Computed values

[SevenNet-l3i5 (machine-learned potential)] TiFeCl6, isolated sheet: formation energy = -1.3 eV/atom
[PET-OMat-S+D3(BJ) (machine-learned potential)] Sc3In2N5 (R-3m): formation energy = -1.2 eV/atom
[PBE+D3(BJ)] Ag2ZnSiO4 (P-3m1): formation energy = -1.0 eV/atom
[SevenNet-0 (machine-learned potential)] Ba2InReO6 (Fm-3m): formation energy = -2.1 eV/atom